DFT results

At the r²SCAN+rVV10 level, a C atom (bonded to O and Co, and to Si of the surface) of intact adsorbed CoCp(CO)2 on pristine (010) facet of Pnma NiSi (smallest lattice constant b) (adsorbate coverage of 0.89 per nm²) (remark: the thin slab distorts; the surface is metastable, as it has a lower form; partly dissociated, with a bond stretched by over 18%; a bond of the surface opens) shows a bonded C–O distance of 1.18 Å, a bonded C–Co distance of 1.83 Å, an adsorbate–surface C–Si bond length of 1.98 Å and a z coordinate relative to the highest non-hydrogen atom of the slab without adsorbate of 1.8 Å. At the r²SCAN+rVV10 level, a C atom (bonded to O and 2 C) of gaseous phenol (free molecule) shows a bonded C–O distance of 1.36 Å and a C-C bond distance of 1.39 Å. According to RPBE at r²SCAN's lattice, a C interstitial in α-quartz SiO$_{2}$ (q = -2, point group C1) has a carbon–oxygen bond distance in the defect center of 1.458 Å. At the HSE06 at r²SCAN's lattice level, C on the O site paired with Mo on the In site in c-In$_{2}$O$_{3}$ (q = +3, point group C1) shows a carbon–oxygen bond distance in the defect center of 1.302 Å. At the RPBE at r²SCAN's lattice level, C on O's site next to In on Hf's site in monoclinic HfO2 [P21/c] (charge 0, at a 3-fold site of O, C1 symmetry) shows a carbon–oxygen bond distance in the defect center of 1.448 Å. According to r²SCAN+rVV10, a C atom (in C5O5W; bonded to O and W, and to 3 Mo of the surface; one of 3 alike) of the adsorbed product of the step W(CO)6 → W(CO)5* + CO* on adsorbate-free Mo (110) facet (adsorbate coverage of 0.89 per nm²) (remark: the product may have lower forms) has a bonded C–O distance of 1.29 Å, a bonded C–W distance of 2.12 Å, a d$_{min}$(C_ads–Mo_surf) of 2.25 Å, a max. C-Mo bond length (adsorbate-substrate) of 2.37 Å and a z coordinate relative to the highest non-hydrogen atom of the slab without adsorbate of 1.7 Å. According to r²SCAN+rVV10, a C atom (in C8H10O2Ru; bonded to O and Ru, and to 3 Ta of the surface; one of 2 alike) of the adsorbed product of the step Ru(dmbd)(CO)3 → Ru(dmbd)(CO)2* + CO* (dmbd = 2,3-dimethylbutadiene) on adsorbate-free Ta (110) facet (adsorbate coverage of 0.81 per nm²) (remark: the product may have lower forms) has a bonded C–O distance of 1.38 Å, a bonded C–Ru distance of 2.11 Å, a d$_{min}$(C_ads–Ta_surf) of 2.13 Å, a max. C-Ta bond length (adsorbate-substrate) of 2.28 Å and a z coordinate relative to the highest non-hydrogen atom of the slab without adsorbate of 1.4 Å. According to r²SCAN+rVV10, a C atom (in CO; bonded to O, and to O and Ir of the surface) of reacted dicobalt hexacarbonyl tert-butylacetylene (split into C10H10Co2O4 (on Ir), CO (on Ir and O) and CO2 (with O from the slab, with no bond to the surface)) on Ir(111)-(2×2)-O (θ = 1/4, fcc sites) (adsorbate coverage of 0.98 per nm²) (remark: other products may be lower) has a bonded C–O distance of 1.21 Å, an adsorbate–surface C–O bond length of 1.30 Å, an adsorbate–surface C–Ir bond length of 2.09 Å and a z coordinate relative to the highest non-hydrogen atom of the slab without adsorbate of 0.8 Å. At the PBEsol at r²SCAN's lattice level, C on the O site paired with Sn on the Ga site in beta-Ga$_{2}$O$_{3}$ [C2/m] (charge +1, at a 3-fold site of O and a 6-fold site of Ga, Cs symmetry) shows a carbon–oxygen bond distance in the defect center of 1.539 Å. At the r²SCAN+rVV10 level, a C atom (bonded to O and Mo; one of 5 alike) of intact adsorbed Mo(CO)6 on bare TiN(100) (coverage 0.86 per nm²) shows a bonded C–O distance of 1.14 Å, a bonded C–Mo distance of 2.10 Å and a z coordinate relative to the highest non-hydrogen atom of the slab without adsorbate of 4.6 Å. At the r²SCAN+rVV10 level, a C atom (bonded to O and Mo, and to Co of the surface) of intact adsorbed Mo(CO)6 on Si-terminated bare CoSi$_{2}$(111) surface (outermost trilayer Si-Co-Si) (adsorbate coverage of 0.91 per nm²) (remark: at best metastable, as a reacted form is lower) shows a bonded C–O distance of 1.28 Å, a bonded C–Mo distance of 2.22 Å, an adsorbate–surface C–Co bond length of 1.77 Å and a z coordinate relative to the highest non-hydrogen atom of the slab without adsorbate of 1.4 Å. At the r²SCAN+rVV10 level, a C atom (in C10H14IrO4; bonded to O and 2 C; one of 4 alike) of the adsorbed product of the step Si-H* + Ir(acac)3 → Si-Ir(acac)2* + Hacac on H-terminated Si(100)-(2×1) (one H per dimer atom) (adsorbate coverage of 0.85 per nm²) (remark: the product may have lower forms) shows a bonded C–O distance of 1.28 Å, a length of the shortest carbon–carbon bond of 1.40 Å, a largest bonded C–C distance of 1.50 Å and a z coordinate relative to the highest non-hydrogen atom of the slab without adsorbate of 3.0 Å.